Computed values

With DD-PBE0 on HSE06 geometries, we obtain for a defect pair of a substitutional Mg impurity and a substitutional Ge impurity in cubic diamond (C) (charge -1, spin 1/2, about Cs symmetry, nucleus: C with 4 C at 1.49 to 1.58 Å, 2.24 Å from the atom with the most spin, mean of 2 alike) a ¹³C Fermi contact term a of 35.6 MHz, an axial component b of the carbon-13 hyperfine tensor (A∥ = a + 2b) of 1.52 MHz and a net spin within the atom's Voronoi cell of 0.019 electrons.
With hybrid DFT (HSE06), we obtain for a Ga-for-Si substitution in 3C-SiC (3C polytype, charge 0, spin 1/2, about C3v symmetry, nucleus: C with 3 Si at 1.86 Å and 1 Ga at 2.11 Å, with the most spin) a ¹³C Fermi contact term a of 26.4 MHz, an axial component b of the carbon-13 hyperfine tensor (A∥ = a + 2b) of 31.5 MHz, a net spin within the atom's Voronoi cell of 0.324 electrons, an integrated s spin density inside the atomic PAW sphere of 0.010 electrons and a p-projected spin magnetization within the atom's PAW sphere of 0.178 electrons.
Calculations on a defect pair of a N-for-O substitution and a C-for-O substitution in baddeleyite (ZrO2) (charge +2, spin 1/2, on the O site with 3 Zr at a mean 2.09 Å and the O site with 3 Zr at a mean 2.09 Å, about C1 symmetry, nucleus: C with 1 N at 1.23 Å and 2 Zr at 2.29 to 2.41 Å, part of the defect and with the most spin) with hybrid DFT (HSE06) yield a ¹³C Fermi contact term a of 16.8 MHz, an axial component b of the carbon-13 hyperfine tensor (A∥ = a + 2b) of 36.7 MHz, a net spin within the atom's Voronoi cell of 0.383 electrons, an integrated s spin density inside the atomic PAW sphere of 0.008 electrons and a p-projected spin magnetization within the atom's PAW sphere of 0.180 electrons.